First-principles data

In_3 on clean Ta-terminated θ-TaN(0001), lowest form found, unreacted with the surface by r²SCAN+rVV10 (remark: this method missed its lab check; the program warned about an electronic state; the slab's magnetism may be an artefact) => energy gain per atom on clustering of isolated adatoms (positive if clustering is favorable) 0.20 eV, energy to remove one atom from the cluster as an isolated adatom 0.48 eV, average binding energy per atom of the supported cluster, free-atom reference (positive = bound) 3.68 eV
free-standing (010) slab of polar orthorhombic (Pca21) ZrO₂ with 6 cation layers, polar axis c, with 2 × (O added as a peroxide) on each face per 27 Å² cell by r²SCAN+rVV10 (remark: not checked against measurements; the k-mesh can miss a band edge) => average bulk-based EA of the two surfaces 4.93 eV
amorphous WO₃, OH coverage 4.1 nm⁻² (native WOx model), reaction O-H* + MoO2Cl2 → O-MoO2Cl* + HCl at a full inhibitor layer of bis(dimethylamino)dimethylsilane (bound by SiMe2(NMe2)2 + 2 H* → SiC4H13N* + C2H7N; 2.0 per nm²), less one molecule per cell,, 1.46 nm² cell, gas at 10 Pa by transition-state theory on rev-vdW-DF2//r²SCAN+rVV10 (remark: not checked against measurements; one patch of a glass that a learned potential made; with estimated vibrations) => Arrhenius activation energy for product desorption into the gas phase at 400 °C 0.46 eV, log10 of the first-order rate constant for desorption of the gaseous product in s⁻¹ at 400 °C 12.3
gas-phase dissociation ZrCpBr2 → ZrBr2 + Cp by ωB97M-V//ωB97X-D3(BJ) (remark: not checked against measurements) => dissociation energy at 0 K 4.81 eV
disilicon dinitride oxide, recoil event initiated on the oxygen sublattice, sinoite structure, axes c < b < a, bonded to 2 Si, 200-atom cell at 0 K, kicked along [0.34 -0.12 -1], 70° from pointing at a bonded neighbour, on a line that passes 0.9 Å from the N atom 3.4 Å ahead by r²SCAN molecular dynamics (remark: this method missed its lab check in oxides; from the kinematics of one head-on collision with a free atom) => lowest H ion impact energy that can deliver the threshold recoil for any residual damage 46.6 eV, lowest He ion impact energy that can deliver the threshold recoil for any residual damage 16.2 eV, lowest B ion impact energy that can deliver the threshold recoil for any residual damage 10.8 eV, lowest F ion impact energy that can deliver the threshold recoil for any residual damage 10.5 eV, lowest Ar ion impact energy that can deliver the threshold recoil for any residual damage 12.7 eV, lowest As ion impact energy that can deliver the threshold recoil for any residual damage 17.9 eV
gaseous TiCl3(OEt)⁻, doublet, anion of: trichloro(ethoxo)titanium by ωB97X-D3(BJ) => maximum Hirshfeld spin population on a single Cl atom 0.04, Hirshfeld ρ_spin(OEt) 0.01
amorphous indium gallium zinc oxide with an atomic ratio of In:Ga:Zn = 1:1:2, O atom (bonded to 2 In and 1 Ga; 3.13 Å from the defect) at an O vacancy holding two H (charge +2; as one H on metal and a hydroxyl; the missing O was bonded to 1 In and 3 Zn; nearest metals Zn at 2.0 Å, Zn at 2.0 Å, In at 2.1 Å, Zn at 2.4 Å and Zn at 3.6 Å) by r²SCAN (remark: such values missed their lab check; a learned potential made the glass) => ¹⁷O quadrupolar coupling constant C_Q 6.14 MHz, quadrupolar asymmetry parameter η_Q 0.36
Zr5Sn4 (P63/mcm), r2SCAN structure by HSE06 + Boltzmann transport with a constant relaxation time (remark: the same calculation in r2SCAN missed its lab check on Hall coefficients for a constant mean free path; so anisotropic that a polycrystal's value can lie far from the mean) => 295 K ordinary Hall coeff. (low field, B along a, − for electrons, + for holes) 0.257 ×10⁻¹⁰ m³/C, R_H (ordinary, B → 0, B ∥ c, T = 295 K, negative if electron-like) 4.87 ×10⁻¹⁰ m³/C, ordinary Hall effect (OHE) coefficient averaged over orientations at 295 K (weak field, negative for electrons) 1.79 ×10⁻¹⁰ m³/C
amorphous indium gallium zinc oxide with an atomic ratio of In:Ga:Zn = 2:1:1, In atom (bonded to 4 O; to 5 O without the defect; 2.79 Å from the defect) at an O vacancy (charge +2; the missing O was bonded to 3 In and 1 Zn; nearest metals Zn at 2.1 Å, In at 2.2 Å, In at 2.8 Å, In at 2.9 Å and Ga at 3.1 Å) by HSE06 on r²SCAN geometries (remark: such values missed their lab check, which had only other elements; a learned potential made the glass; includes a lasting rearrangement of the glass) => QCC C_Q for In-115 208 MHz
amorphous SiO₂ with 4.1×10¹⁴ OH/cm², MoCl5 adsorbed on a full inhibitor layer of 2,2,6,6-tetramethyl-3,5-heptanedione (enol) (bound by Hthd + OH* → C11H19O2* + H2O; 1.4 per nm²), less one molecule per cell,, 1.45 nm² cell, gas at 10 Pa by transition-state theory on r²SCAN+rVV10 (remark: not checked against measurements; one patch of a glass that a learned potential made; the slab has a lower form; with estimated vibrations) => log10 θ_mol,eq (fractional, non-reactive) at 400 °C -4.4
amorphous Al₂O₃ with 7.2×10¹⁴ OH/cm², H2 adsorbed on a full inhibitor layer of acetic acid (bound by AcOH + OH* → C2H3O2* + H2O; 5.4 per nm²), 1.11 nm² cell by optB88-vdW//r²SCAN+rVV10 (remark: r2SCAN+rVV10 missed its lab check on layers' densities and losses; one patch of a glass that a learned potential made; the reference surface relaxed to a lower form; the slab has a lower form) => molecular adsorption energy (negative if bound) -0.13 eV
Si(100)-(2×1) with F-saturated dimers (1 F on each dimer Si), one impact of a neutral 25 eV Ar atom, incident along the normal, aimed at a point 0.1 Å from the highest Si atom, on a line that passes 0.59 Å from F 1.5 Å above the top and 0.10 Å from Si at the top, slab at 0 K, depths below the host's highest atom, negative above it by r²SCAN molecular dynamics (remark: one trajectory, not a mean) => increase in potential energy at t = 42.2 fs 5.18 eV, increase in potential energy at t = 61.6 fs 8.54 eV, increase in potential energy at t = 103.5 fs 12.53 eV, increase in potential energy at t = 146.3 fs 17.47 eV, increase in potential energy at t = 215.3 fs 15.12 eV, increase in potential energy at t = 247.4 fs 12.52 eV
protonolysis reaction MoCl₄(g) + HCOOH(g) → Mo(HCOO)Cl₃(g) + HCl(g) by transition-state theory with Eckart tunneling on PW6B95-D3(BJ)//ωB97X-D3(BJ) (remark: the same calculation in ωB97M-V missed its lab check on rates) => log10(k_∞/cm³ molecule⁻¹ s⁻¹) at 100 °C -17.7, log10(k_∞/cm³ molecule⁻¹ s⁻¹) at 200 °C -16.8, log10(k_∞/cm³ molecule⁻¹ s⁻¹) at 300 °C -16.1, log10(k_∞/cm³ molecule⁻¹ s⁻¹) at 400 °C -15.6
Si–O bond cleavage in Si(OH)₂F-OSi(OH)₃ (SiO₂ cluster model) by HF with HCl in aqueous solution, 3 further explicit waters, etchant at 1 mol/L, its parts already together, associative path by ωB97M-V/SMD//B3LYP-D4 (remark: this method missed its lab check; in ωB97M-V/SMD it lies below a neighboring minimum, so is no barrier from that side) => ΔG of TS2 vs. separated reactants (H transfer, 25 °C) 20.1 kJ/mol
Al (Fm-3m), He migration by the interstitial mechanism, path: the lowest for long-range travel by PBEsol => E_m 0.16 eV
bare NiSi(010), in the setting Pnma, whose b is the shortest axis, O atom (in OS; bonded to S, and to Si of the surface) of reacted SOCl2 (split into OS (on Ni and Si) and 2 × Cl (on Si)), coverage 0.89 per nm² by r²SCAN ΔSCF on r²SCAN+rVV10 geometries (remark: its lab check passed, but had no case like this; the thin slab distorts; the surface is metastable, as it has a lower form; other products may be lower) => O 1s core-level binding energy (CLBE, Fermi-level reference, aligned to one measured peak) 530.94 eV
amorphous indium gallium zinc oxide with an atomic ratio of In:Ga:Zn = 1:3:2, H atom (of a hydroxyl; nearest O at 0.991 and 1.69 Å; its O has Ga at 1.90 Å (which has 4 O), Ga at 1.96 Å (4 O)) at interstitial H (charge -1; as a hydroxyl; nearest metals Ga at 2.4 Å, Ga at 2.5 Å, Ga at 2.5 Å, Ga at 2.7 Å and In at 3.3 Å) by LAK on r²SCAN geometries (remark: such values missed their lab check, which had only other elements; a learned potential made the glass; it may ionize in a larger cell; metals trap two of the electrons, and in HSE06 such forms are almost never as stable as charge +1) => quadrupolar coupling C_Q(²H) 0.211 MHz, quadrupolar asymmetry parameter η_Q 0.10
initially bare rutile TiO2(110), after adsorbing 1.7 HCl per nm², removal of one surface atom as H2O(g), 1.15 nm² cell by r²SCAN+rVV10 (remark: not checked against measurements; an upper bound; sensitive to the slab's thickness) => removal energy at the easiest site found, with any ligands taken from the surface 3.00 eV
silver (#225), Hf solute–vacancy exchange jump into a neighboring Ag site, 2.9 Å jump with fractional vector 0, 0.5, 0.5 by r²SCAN + a wind-force scattering model (remark: this method missed its lab check) => K (= Z*_w·ρ, j ∥ jump direction, negative along the electron flow) -490 micro-ohm cm
oxygen interstitial close to the amorphous Al₂O₃/amorphous InGaZn₄O₇ interface, 5.4 Å into the amorphous Al2O3 from interface 2, bonded to 1 O at charge +2, bonded to 4 Al at charge -2 by HSE06 (remark: one site in one model) => net spin magnetic moment in charge state +2 2 μB, shortest bond length of the O atom, to O, charge state +2 1.199 Å, IAO charge on the oxygen atom (q = +2) 0.17 e, highest Hirshfeld atomic spin density, on O, q = +2 1.03 μB
gaseous MoCl3(OtBu), name: (tert-butoxo)trichloromolybdenum by ωB97X-D3(BJ) => Hirshfeld charge of the molybdenum atom 0.65 e, lowest Hirshfeld (stockholder) charge at any one chlorine centre -0.21 e, most positive chlorine Hirshfeld atomic charge -0.20 e, sum of Hirshfeld atomic charges over the tert-butoxido ligand -0.04 e, integrated spin density on the Mo atom (Hirshfeld partitioning) 1.54, minimum Hirshfeld spin population on any Cl atom 0.12
molybdenum at the coincidence-lattice interface of rhodium (111) with the titanium-terminated (111) face of TiN, one solute atom per 1.00 nm², matched at 16:13 surface cells, rotated by 13.9°, TiN strained by -0.4% and -0.4% by r²SCAN (remark: this method missed its lab check; an idealized interface, with no sites tried inside the TiN; the conductor would break within itself first) => Rice-Wang ΔW_sep per solute, solute retained on the cleaved Rh surface (< 0 embrittling) -0.54 eV, ΔW_sep (solute on the Rh fracture surface) -0.09 J m⁻²
clean Mo(110), tetrakis(ethylmethylamido)hafnium adsorbed, 1.12 nm² cell by transition-state theory on r²SCAN+rVV10 (remark: crowded by its periodic images) => activation energy of non-dissociative desorption at 250 °C (Arrhenius) 3.63 eV, log10 of the pre-exponential factor for molecular desorption in s⁻¹ at 250 °C 23.0, log10[k_des,mol (s⁻¹)] at 150 °C -20.3, log10[k_des,mol (s⁻¹)] at 250 °C -12.0, log10[k_des,mol (s⁻¹)] at 350 °C -6.4, log10[k_des,mol (s⁻¹)] at 450 °C -2.3
single Sb atom on free-standing graphene with a divacancy, 4 rim atoms replaced by N and O in turn, at the transition state for passing through by r²SCAN+rVV10 => E_def of the sheet 2.84 eV